With r2SCAN (VASP, on a learned potential's structure, cutoff ev: 450, mesh ang: 32), we obtain for the Cu Σ5(310) GB with interstitial C (site 1) and substitutional O (large-volume site) a ΔE_seg per defect of -0.71 eV and a boundary energy γ of -0.16 J m-2.

Calculations on a Σ3(111) GB in Ir with Si segregated to the large-volume substitutional site in a 3-fold supercell with LDA (Quantum ESPRESSO, on a learned potential's structure, mesh ang: 32) yield a ΔE_seg per defect of -0.0600 eV.

Calculations on the N-decorated Σ3(111) boundary in Co (interstitial position 1, 2× supercell) with r2SCAN (our DFT code, mesh ang: 32) yield a ΔE_seg per defect of -0.22 eV and a boundary energy γ of -0.18 J m-2.

With LDA (Quantum ESPRESSO, on a learned potential's structure, mesh ang: 32), we obtain for the S-doped Ru (10-11) GB (interstitial site 2) a ΔE_seg per defect of -1.21 eV and a boundary energy γ of -0.85 J m-2.

Calculations on a (20-21) ruthenium grain boundary decorated with an interstitial S atom in void 1 and a substitutional O atom on the dilated lattice site with r2SCAN (our DFT code, on a learned potential's structure, grain ang: 16, mesh ang: 48, relaxed ang: 11) yield a ΔE_seg per defect of -1.64 eV and a boundary energy γ of -1.15 J m-2.

Calculations on the O-decorated Σ11(113) boundary in Rh (interstitial position 1) with DFT (r2SCAN) yield a ΔE_seg per defect of -1.13 eV, a boundary energy γ of -1.00 J m-2, a GB excess volume of 0.883 Å and a RA product of 0.584 fΩ m².

Calculations on a Σ13(134) grain boundary in W with H in hole 2 with DFT (r2SCAN) yield a ΔE_seg per defect of -0.98 eV, a boundary energy γ of 1.90 J m-2, a GB excess volume of 0.349 Å and a RA product of 1.289 fΩ m².

With r2SCAN (our DFT code, on a learned potential's structure, coarse mesh), we obtain for a Σ27(115) grain boundary in Cu with O for its roomy atom, in a 3-fold cell a ΔE_seg per defect of -0.17 eV.

Calculations on W Σ9(114) GB + V_W (loose site) with DFT (r2SCAN) yield a ΔE_seg per defect of -3.42 eV, a boundary energy γ of 2.65 J m-2, a GB excess volume of 0.343 Å and a RA product of 1.287 fΩ m².

Calculations on Rh Σ7(123) GB + F_i (site 1) with DFT (r2SCAN) yield a ΔE_seg per defect of -1.68 eV and a GB excess volume of 0.654 Å.

With HSE06 (our DFT code, on a learned potential's structure, coarse mesh), we obtain for the W Σ9(114) GB (model 2) with one interstitial Cl atom at position 2 and one substitutional Cl atom at the large-volume site a ΔE_seg per defect of -3.18 eV.

Calculations on Σ9(221) Mo with O_i at GB site 1 with DFT (r2SCAN) yield a ΔE_seg per defect of -2.39 eV, a boundary energy γ of 0.99 J m-2, a GB excess volume of 0.448 Å and a RA product of 1.091 fΩ m².